Computed values

Q: What does r²SCAN+rVV10 give for the band of the Si-O stretch of O bonded to Ru and Si (mixed with the bend of OH bonded to Ru and Si; one mode per cell) at the reacting site after the step O-Ru(EtCp)* + N2H4 → O-Ru(NHNH2)* + EtCpH (earlier: Ru(EtCp)(dmpd) binds at O-H and loses dmpd as Hdmpd; dmpd = 2,4-dimethylpentadienyl) on α-cristobalite SiO2(101) with 4.9 single silanols per nm² (1.6 nm² cell) (remark: not checked against measurements; the product may have lower forms)?
A: The infrared intensity (per cell, field normal to the surface) is 84 km/mol.

Task: estimate the PBEsol ΔSCF on r²SCAN geometries result for Lu on Hf's site next to Zr on Hf's site in monoclinic HfO2 (P21/c) (charge -1, atom: O with 1 Zr at 2.00 Å, 1 Hf at 2.09 Å and 1 Lu at 2.15 Å, 2.0 Å from the defect) (remark: such values missed their lab check).
Answer: core-level O 1s binding-energy shift (relative to the same site in the perfect crystal) -0.50 eV and core-level O 1s binding-energy shift (relative to the mean over O's sites in the perfect crystal) -0.74 eV